DFT results

We ran r2SCAN meta-GGA on monoclinic ordered Na₀.₅Li₁.₅CO₃ (#12) (remark: doubtful: it includes the strain energy of another functional's geometry) and found that its alloy formation enthalpy from the C2/m parent compounds Na₂CO₃ and Li₂CO₃ is 42.88 meV per atom.